PBEsol+U run on HgNiCl4, 2D sheet finished: largest spin moment on one atom = 1.726 μB